Calculated properties

With DD-PBE0 on HSE06 geometries, we obtain for the Li_Al–Hf_Al center in wurtzite AlN (P63mc, hexagonal) (charge 0, spin 1/2, about C1 symmetry, nucleus: Li with 4 N at 1.92 to 2.26 Å, part of the defect, 2.26 Å from the atom with the most spin) an a_iso(⁷Li) of -2.46 MHz, an anisotropic ⁷Li hyperfine constant b (A∥ = a + 2b) of 3.43 MHz, an e²qQ/h for ⁷Li of -0.31 MHz and an integrated spin magnetization in the atom's Voronoi volume of 0.033 electrons.

With r2SCAN on HSE06 geometries, we obtain for the N_O–Li_Mg center in MgO (Fm-3m, cubic) (charge +1, spin 1/2, about C1 symmetry, nucleus: Li with 1 N at 1.90 Å and 5 O at 1.92 to 2.30 Å, part of the defect, 1.9 Å from the atom with the most spin) (remark: this charge is never the stable one) an a_iso(⁷Li) of -3.23 MHz, an anisotropic ⁷Li hyperfine constant b (A∥ = a + 2b) of 2.55 MHz, an e²qQ/h for ⁷Li of 0.19 MHz and an integrated spin magnetization in the atom's Voronoi volume of -0.003 electrons.

With HSE06 hybrid DFT, we obtain for the Zr_Ga–Li_Ga center in monoclinic Ga2O3 (charge +1, spin 1, on the Ga site with 4 O at a mean 1.84 Å and the Ga site with 6 O at a mean 2.00 Å, about C1 symmetry, nucleus: Li with 4 O at 1.82 to 1.95 Å, part of the defect, 1.95 Å from the atom with the most spin) an a_iso(⁷Li) of -3.14 MHz, an anisotropic ⁷Li hyperfine constant b (A∥ = a + 2b) of -1.60 MHz, an e²qQ/h for ⁷Li of 0.16 MHz, an integrated spin magnetization in the atom's Voronoi volume of -0.004 electrons, a net s-electron spin within the atom's projector augmented-wave sphere of -0.001 electrons and a p-orbital spin population in the atom's PAW sphere of -0.002 electrons.